Calculated properties

Task: estimate the BEEF-vdW on rev-vdW-DF2 geometries result for an ordered monolayer of the phosphonic acid C12H27O3P (R-PO(OH)2 → RPO3* + H2, R = dodecyl) on bare Cu(111) (5.21 molecules per nm², 2 per cell) (remark: not checked against measurements).
Answer: work function of the uncoated surface 4.99 eV